{"compound": "m-zirconia", "system": "(Nb_Zr + N_O) complex, charge -1, spin 1/2, on the O site with 4 Zr at a mean 2.21 Å, about C1 symmetry, nucleus: Zr with 6 O at 2.07 to 2.31 Å and 1 N at 2.19 Å, 3.34 Å from the atom with the most spin", "method": "DFT-HSE06", "atomic spin population (Voronoi partitioning) [electrons]": 0.015, "N_s↑ − N_s↓ in the atom's PAW sphere [electrons]": 0.002, "d-orbital spin population in the atom's PAW sphere [electrons]": 0.011}
{"compound": "ordered Hf0.5Zr0.5O2", "space_group": "Pc", "system": "Co_Hf center, polar orthorhombic phase, Hf and Zr in alternate (001) planes, charge -1, spin 2, about C1 symmetry, nucleus: Hf with 7 O at 2.02 to 2.31 Å, 3.7 Å from the atom with the most spin", "method": "PBEsol on HSE06 geometries", "atomic spin population (Voronoi partitioning) [electrons]": 0.007}
{"compound": "diamond cubic Si", "space_group": "Fd-3m", "system": "Au on Si's site next to interstitial vanadium (V, which isn't a vacancy), charge -1, spin 3/2, about C3v symmetry, nucleus: Si with 4 Si at 2.34 to 2.36 Å, 5.97 Å from the atom with the most spin, mean of 3 alike", "method": "DD-PBE0 on HSE06 geometries", "remark": "sensitive to the k-mesh", "atomic spin population (Voronoi partitioning) [electrons]": 0.013}
{"compound": "4H-SiC", "space_group": "P63mc", "system": "Mg on Si's site next to S on C's site, 4H polytype, charge +1, spin 1/2, on the quasi-cubic site of C and the quasi-cubic site of Si, about C1 symmetry, nucleus: Si with 4 C at 1.85 to 1.90 Å, 1.85 Å from the atom with the most spin", "method": "r2SCAN on HSE06 geometries", "atomic spin population (Voronoi partitioning) [electrons]": -0.001}
{"compound": "polar orthorhombic hafnium oxide", "space_group": "Pca21", "system": "W_Hf center, charge -3, spin 1/2, about C1 symmetry, nucleus: Hf with 8 O at 2.03 to 2.86 Å, 3.7 Å from the atom with the most spin", "method": "PBEsol on HSE06 geometries", "remark": "the electron may be partly the host's own", "atomic spin population (Voronoi partitioning) [electrons]": 0.006}
{"compound": "β-silicon nitride", "system": "Re_Si center, charge 0, spin 1/2, about Cs symmetry, nucleus: Re with 5 N at 1.89 to 2.58 Å, part of the defect and with the most spin", "method": "r2SCAN on HSE06 geometries", "atomic spin population (Voronoi partitioning) [electrons]": 0.691}
{"compound": "tetragonal zirconium silicate", "space_group": "I41/amd", "system": "Y_Zr center, charge +1, spin 1, about C1 symmetry, nucleus: Y with 8 O at 2.20 to 2.61 Å, part of the defect, 2.61 Å from the atom with the most spin", "method": "DFT-HSE06", "atomic spin population (Voronoi partitioning) [electrons]": 0.003, "N_s↑ − N_s↓ in the atom's PAW sphere [electrons]": -0.001, "N_p↑ − N_p↓ in the atom's PAW sphere [electrons]": 0.004, "d-orbital spin population in the atom's PAW sphere [electrons]": 0.001, "f-orbital spin population in the atom's PAW sphere [electrons]": 0.002}
{"compound": "rutile tin dioxide", "space_group": "P42/mnm", "system": "Cr_Sn center, charge +2, spin 1, about C2v symmetry, nucleus: Sn with 6 O at 2.05 to 2.16 Å, 3.73 Å from the atom with the most spin, mean of 4 alike", "method": "r2SCAN on HSE06 geometries", "atomic spin population (Voronoi partitioning) [electrons]": 0.002}
{"compound": "zinc-blende SiGe", "space_group": "F-43m", "system": "Zn on Si's site, an ordered alloy, charge -1, spin 1/2, about Cs symmetry, nucleus: Ge with 4 Si at 2.40 to 2.41 Å, 3.89 Å from the atom with the most spin", "method": "DD-PBE0 on HSE06 geometries", "remark": "probably depends on the cell's size", "atomic spin population (Voronoi partitioning) [electrons]": 0.025}
{"compound": "alpha-quartz GeO2", "space_group": "P3121", "system": "Si on Ge's site next to Y on Ge's site, charge 0, spin 1/2, about C1 symmetry, nucleus: Y with 6 O at 2.04 to 3.06 Å, part of the defect, 2.48 Å from the atom with the most spin", "method": "DFT-HSE06", "remark": "a lower, rearranged state exists", "atomic spin population (Voronoi partitioning) [electrons]": -0.007, "N_s↑ − N_s↓ in the atom's PAW sphere [electrons]": -0.001, "N_p↑ − N_p↓ in the atom's PAW sphere [electrons]": -0.003, "d-orbital spin population in the atom's PAW sphere [electrons]": -0.008}
{"compound": "aluminum nitride", "system": "Ti_Al center, charge 0, spin 1/2, about Cs symmetry, nucleus: Ti with 4 N at 1.96 to 2.06 Å, part of the defect and with the most spin", "method": "PBEsol on HSE06 geometries", "atomic spin population (Voronoi partitioning) [electrons]": 0.790}
{"compound": "HfSiO4", "space_group": "I41/amd", "system": "La on Hf's site next to a vacancy of O, charge -2, spin 1/2, about Cs symmetry, nucleus: Si with 3 O at 1.70 to 1.72 Å, 2.99 Å from the atom with the most spin", "method": "r2SCAN on HSE06 geometries", "atomic spin population (Voronoi partitioning) [electrons]": 0.131}
{"compound": "zinc-blende InP", "space_group": "F-43m", "system": "In on P's site, charge -1, spin 1/2, about Cs symmetry, nucleus: In with 3 P at 2.54 to 2.56 Å and 1 In at 2.79 Å, 2.79 Å from the atom with the most spin", "method": "PBEsol on HSE06 geometries", "atomic spin population (Voronoi partitioning) [electrons]": 0.192}
{"compound": "gallium arsenide", "system": "(Ga_As + As_Ga) complex, charge -1, spin 1/2, about C3v symmetry, nucleus: Ga with 4 As at 2.45 to 2.46 Å, 9.32 Å from the atom with the most spin", "method": "PBEsol on HSE06 geometries", "remark": "this charge is never the stable one", "atomic spin population (Voronoi partitioning) [electrons]": 0.003}
{"compound": "hexagonal lanthanum oxide", "space_group": "P-3m1", "system": "(Y_La + Ge_La) complex, charge 0, spin 1/2, about Cs symmetry, nucleus: La with 7 O at 2.34 to 2.70 Å, 3.45 Å from the atom with the most spin, mean of 2 alike", "method": "PBEsol on HSE06 geometries", "remark": "this charge is never the stable one", "atomic spin population (Voronoi partitioning) [electrons]": 0.008}
{"compound": "diamond (carbon)", "system": "(O_C + B_C) complex, charge 0, spin 1/2, about Cs symmetry, nucleus: C with 4 C at 1.48 to 1.54 Å, 1.48 Å from the atom with the most spin, mean of 2 alike", "method": "r2SCAN on HSE06 geometries", "atomic spin population (Voronoi partitioning) [electrons]": -0.008}
{"compound": "gallium phosphide", "system": "(H_i + Si_Ga) complex, charge +1, spin 1/2, about C3v symmetry, nucleus: P with 1 Si at 2.24 Å and 3 Ga at 2.38 to 2.41 Å, 4.31 Å from the atom with the most spin, mean of 3 alike", "method": "DFT-HSE06", "remark": "this charge is never the stable one", "atomic spin population (Voronoi partitioning) [electrons]": 0.024, "N_p↑ − N_p↓ in the atom's PAW sphere [electrons]": 0.005, "d-orbital spin population in the atom's PAW sphere [electrons]": 0.004}
{"compound": "θ-Al2O3", "space_group": "C2/m", "system": "F on O's site next to F on O's site, charge -1, spin 1/2, on the O site with 3 Al at a mean 1.83 Å and the O site with 3 Al at a mean 1.79 Å, about C1 symmetry, nucleus: Al with 2 O at 1.83 to 1.87 Å, 1 F at 1.98 Å and 1 Al at 2.46 Å, with the most spin", "method": "r2SCAN on HSE06 geometries", "atomic spin population (Voronoi partitioning) [electrons]": 0.271}
{"compound": "wurtzite GaN", "space_group": "P63mc", "system": "Mn on Ga's site next to S on N's site, charge +1, spin 2, about Cs symmetry, nucleus: Ga with 4 N at 1.94 to 1.96 Å, 3.29 Å from the atom with the most spin, mean of 2 alike", "method": "DD-PBE0 on HSE06 geometries", "atomic spin population (Voronoi partitioning) [electrons]": 0.009}